First-principles data

MgZnO2 (Pmc21) with Cl replacing 6.25% of the O atoms, i.e. 2.6×10²¹ Cl atoms per cm³, ordered alloy, periodic array of neutral dopants, site beside 2 Mg and 2 Zn, at the undoped r2SCAN lattice, site symmetry m, no spin-orbit coupling by HSE06 on r2SCAN geometries (remark: this method missed its lab check; another form is close in energy, and other methods may prefer it) -> a-axis optical effective mass of the pure host with the Fermi level rigidly shifted to give the same electron density 0.567 mₑ, b-axis optical mass m*_opt (undoped host, rigid bands, same electron concentration) 0.584 mₑ, optical effective mass for E ∥ c (pure host, rigid bands, equal electron count) 0.574 mₑ
MgZnO2 (Pmc21) with Ce replacing 12.5% of the Zn atoms, i.e. 2.6×10²¹ Ce atoms per cm³, ordered alloy, periodic array of neutral dopants, at the undoped r2SCAN lattice, no spin-orbit coupling by HSE06 on r2SCAN geometries (remark: this method missed its lab check) -> a-axis optical effective mass of the pure host with the Fermi level rigidly shifted to give the same electron density 0.567 mₑ, b-axis optical mass m*_opt (undoped host, rigid bands, same electron concentration) 0.584 mₑ, optical effective mass for E ∥ c (pure host, rigid bands, equal electron count) 0.574 mₑ